Calculated properties

Formula & Case & Functional & Remark & Reaction energy (from the separated reactants to the product) [eV] \\
\hline
β-Si$_3$N$_4$(0001) surface with 6.0 NH$_2$ and 6.0 NH groups per nm² & etch step (*N)2(*NH)Si(NH2) + HF(g) → (*N)(*NH)SiF(NH2) + *NH (HF breaking the Si-N back bond (to *N)), lateral cell area of 1.50 nm² & ωB97M-V//r²SCAN+rVV10 with a CCSD(T) cluster correction & not checked against measurements & 0.04 \\
Si(110):H (1 H per top Si) & etch step (*Si)(*SiH)2SiH + H2O2(g) → (*Si)(*SiH)SiH(OH) + *SiH(OH) (H2O2 breaking the Si-Si chain bond), periodic slab with a lateral area of 1.25 nm² & HSE06-D3(BJ)//r²SCAN+rVV10 & not checked against measurements & -3.93 \\